Calculated properties

HCl on an otherwise clean Ru(10-10) surface, coverage 1.09 per nm², reacted: split into Cl (on Ru) and H (on Ru), 1 Cl-H bond opened
functional: r2SCAN+rVV10
d_min(Cl_ads-Ru_surf): 2.39 Å
d_min(H_ads-Ru_surf): 1.86 Å